Calculated properties

When AlB2-type TiB2 (P6/mmm) (+1.2% uniaxial strain along [11-20]) is calculated with r2SCAN, the ⟨ε$_{⊥}$⟩ is -0.156 %.